At the HSEsol level, ZnCoY₂ (P4/mmm) shows a density of electronic states g(E) within roughly 0.2 eV on either side of the Fermi level of 0.439 states/eV per atom, a DOS spin polarization near E_F of 12.55 % and a maximum spin magnetic moment on a single atom of 1.656 Bohr magnetons. At the DFT-PBEsol level, the (001) surface of NaPoSe₂ (I4₁/amd) (11.9-Å-thick slab) shows a density of electronic states g(E) within roughly 0.2 eV on either side of the Fermi level of 0.268 states/eV per atom.